Computed values

r²SCAN gives LiLa4AuO8 (Cmmm) an elastic constant (C44) of 39.6 GPa, an elastic constant (C55) of 39.2 GPa and an elastic constant (C66) of 39.6 GPa.
r²SCAN predicts that orthorhombic In3La8Zn (Cmc2_1) has a states at the Fermi level per eV per atom of its element (La 5d) of 1.24, a states at the Fermi level per eV per atom of its element (La 4f) of 0.14, a states at the Fermi level per eV per atom of its element (Zn 3d) of 0.029, a states at the Fermi level per eV per atom of its element (In 5s) of 0.037 and a states at the Fermi level per eV per atom of its element (In 5p) of 0.40.
HSE06 gives KCu2VS4 (Ama2) a calculated least direct gap of 2.16 eV and a calculated band gap with spin-orbit coupling of 2.10 eV.
r²SCAN predicts that LaYbO3 (Pnma) has a hole mass (along b) of 1.5 m_e, a hole mass (along a) of 2.7 m_e and a hole mass (along c) of 3.9 m_e.
r2SCAN shifted to the HSE06 gap predicts that monoclinic Ce2O2Se2V (C2/m) has a calculated onset above band gap of 0.16 eV, an onset of direct absorption at 10 per μm of 2.29 eV, a direct absorption at 589 nm of 0.00 per μm and an efficiency of an ideal solar cell 0.5 μm thick by direct absorption of 18.0 %.
r2SCAN+U predicts that tetragonal O6Se2V (P4cc) has an electrons per atom (filled shells, V 3d) of 3.0, a band centre from the valence band top (filled shells, V 3d) of -3.24 eV, an electrons per atom (filled shells, Se 4p) of 2.0, a band centre from the valence band top (filled shells, Se 4p) of -5.93 eV, an electrons per atom (filled shells, O 2p) of 4.7 and a band centre from the valence band top (filled shells, O 2p) of -3.83 eV.
r²SCAN predicts that cubic C3Sc4 (I-43d) has a mean Bader charge (Sc) of 1.66 e and a mean Bader charge (C) of -2.21 e.
r²SCAN gives monoclinic BaMg3N4Ti (Cm) an electrons per atom (filled shells, Ba 5p) of 5.9, a band centre from the valence band top (filled shells, Ba 5p) of -11.88 eV, an electrons per atom (filled shells, Ti 3d) of 2.4, a band centre from the valence band top (filled shells, Ti 3d) of -2.37 eV, an electrons per atom (filled shells, N 2p) of 4.7 and a band centre from the valence band top (filled shells, N 2p) of -1.70 eV.